compound & space group & system & method & remark & hole mobility at 300 K averaged over x, y and z [cm²/Vs] & 300 K mobility of holes in the loading direction [cm²/Vs] & mean hole mobility transverse to the applied stress at 300 K [cm²/Vs] \\
\hline
AlBNAs & R3m & -2% uniaxial strain along [0001] & PBEsol on HSE06 bands with spin–orbit coupling & doubtful & 273.6 & 37.63 & 391.6 \\